Computed values

With AM05, we obtain for Pt<sub>4</sub>Al<sub>3</sub>GaGe<sub>4</sub> (P-43m) (remark: doubtful) a DOS within ~0.4 eV of E<sub>F</sub> of 0.305 states/eV per atom. Calculations on Ag<sub>2</sub>Ge<sub>2</sub>Si<sub>2</sub>As<sub>5</sub>P (P1) with optB86b-vdW yield a DOS within ~0.4 eV of E<sub>F</sub> of 0.189 states/eV per atom. With DFT-r2SCAN, we obtain for W<sub>3</sub>MoSi<sub>2</sub>C<sub>6</sub> (P3m1) a DOS within ~0.4 eV of E<sub>F</sub> of 0.463 states/eV per atom. With TM, we obtain for LiRh<sub>2</sub>Si (Immm) a DOS within ~0.4 eV of E<sub>F</sub> of 0.250 states/eV per atom. Calculations on YLu<sub>3</sub>Zr<sub>2</sub>P<sub>6</sub> (Amm2) (+1.5% biaxial strain in the (010) plane) with SOGGA yield a DOS within ~0.4 eV of E<sub>F</sub> of 0.276 states/eV per atom. Calculations on W<sub>3</sub>TaGeSi<sub>7</sub> (P4mm) with rVV10 yield a DOS within ~0.4 eV of E<sub>F</sub> of 0.206 states/eV per atom. With PBEsol+SOC, we obtain for Fe4Pt4AlGa (P2/m) a DOS within ~0.4 eV of E<sub>F</sub> of 0.787 states/eV per atom, a maximum local spin moment of 2.614 μ_B, a largest orbital moment magnitude on any atom of 0.044 μ_B and an energy of mixing ΔE<sub>mix</sub> (reference states: Fe<sub>2</sub>Pt<sub>2</sub>Al and Fe<sub>2</sub>Pt<sub>2</sub>Ga, both in space group C2/m) of -1.224 meV per atom. Calculations on Hf5Ta3V4 (I4mm) with DFT-r2SCAN yield a DOS within ~0.4 eV of E<sub>F</sub> of 1.229 states/eV per atom, a highest Gamma-point phonon wavenumber of the calculated cell of 271.9 1/cm and an energy of mixing ΔE<sub>mix</sub> (reference states: Ta<sub>2</sub>V and Hf<sub>2</sub>V, both in space group P4/nmm) of 59.30 meV per atom. Calculations on MoCo<sub>3</sub> (Pm-3m) with DFT (LDA) yield a DOS within ~0.4 eV of E<sub>F</sub> of 0.988 states/eV per atom, an electron spin polarization in an energy window around E<sub>F</sub> of -4.16 % and a maximum local spin moment of 0.265 μ_B. Calculations on TaNb<sub>5</sub>S<sub>6</sub> (P-31m) (+3% biaxial strain in the (0001) plane, other dimensions held) with DFT-HSE06 yield a DOS within ~0.4 eV of E<sub>F</sub> of 0.522 states/eV per atom, an elastic strain energy of 34.44 meV per atom and an avg. in-plane stress (+ = tension) of 11.43 GPa. Calculations on Sc<sub>2</sub>MnFeAu<sub>8</sub> (I4/mmm) with rVV10 yield a DOS within ~0.4 eV of E<sub>F</sub> of 0.575 states/eV per atom, an electron spin polarization in an energy window around E<sub>F</sub> of -33.89 % and a maximum local spin moment of 3.836 μ_B. With TM, we obtain for MgTi2O4 (Fd-3m) a DOS within ~0.4 eV of E<sub>F</sub> of 0.593 states/eV per atom. With r2SCAN+rVV10, we obtain for ordered ZrTe<sub>1.75</sub>Se<sub>0.25</sub> (P3m1) a DOS within ~0.4 eV of E<sub>F</sub> of 0.232 states/eV per atom. With HSEsol+SOC, we obtain for Sn<sub>2</sub>CGe (P3m1) a DOS within ~0.4 eV of E<sub>F</sub> of 0.122 states/eV per atom. With DFT-PBEsol, we obtain for In6BiSbTe4 (C2/m) a DOS within ~0.4 eV of E<sub>F</sub> of 0.354 states/eV per atom, a highest Gamma-point phonon wavenumber of the calculated cell of 124.7 1/cm and an energy of mixing ΔE<sub>mix</sub> (reference states: In<sub>3</sub>SbTe<sub>2</sub> and In<sub>3</sub>BiTe<sub>2</sub>, both in space group P-3m1) of 1.406 meV per atom. With DFT-PBEsol, we obtain for CdTlCl (P4/nmm) a DOS within ~0.4 eV of E<sub>F</sub> of 0.113 states/eV per atom and a highest Gamma-point phonon wavenumber of the calculated cell of 114.2 1/cm. Calculations on SnSi4C (Cm) with DFT-HSE06 yield a DOS within ~0.4 eV of E<sub>F</sub> of 0.160 states/eV per atom. With DFT-r2SCAN, we obtain for Ti<sub>3</sub>As<sub>4</sub> (I-43d) a DOS within ~0.4 eV of E<sub>F</sub> of 0.451 states/eV per atom. With DFT-r2SCAN, we obtain for ordered Sn<sub>0.25</sub>Ge<sub>0.75</sub>Pb<sub>2</sub> (P3m1) a DOS within ~0.4 eV of E<sub>F</sub> of 0.229 states/eV per atom. Calculations on Ca2YSe3 (C2/m) with DFT-PBEsol yield a DOS within ~0.4 eV of E<sub>F</sub> of 0.246 states/eV per atom and a highest Gamma-point phonon wavenumber of the calculated cell of 242.3 1/cm. Calculations on ordered Sn<sub>1.25</sub>Si<sub>0.75</sub>Pb (P3m1) with SCAN+rVV10 yield a DOS within ~0.4 eV of E<sub>F</sub> of 0.197 states/eV per atom. With DFT (LDA), we obtain for hexagonal vanadium diboride a DOS within ~0.4 eV of E<sub>F</sub> of 0.384 states/eV per atom. Calculations on Ta<sub>4</sub>V<sub>4</sub>Al<sub>3</sub>Sn (P2/m) with DFT-PBEsol yield a DOS within ~0.4 eV of E<sub>F</sub> of 0.831 states/eV per atom, a Voigt–Reuss–Hill shear modulus of 99.95 GPa, an E<sub>VRH</sub> of 253.5 GPa, a highest Gamma-point phonon wavenumber of the calculated cell of 510.2 1/cm, an energy of mixing ΔE<sub>mix</sub> (reference states: TaVSn and TaVAl, both in space group Imma) of -11.89 meV per atom and a Hill-averaged Poisson ratio of 0.268. With AM05, we obtain for Au<sub>4</sub>Ag<sub>2</sub>ZnCd (I4/mmm) a DOS within ~0.4 eV of E<sub>F</sub> of 0.280 states/eV per atom.